Calculated properties

[PET-OMat corrected by r2SCAN+U, by classical dynamics] F4NdRb in R-3m, no. 166, element: F, temperature: 800, vacancies: 0 (remark: from a line fitted to a curved Arrhenius plot): activation energy of F's diffusion in the perfect crystal, in dynamics under a potential corrected by DFT = 0.45 eV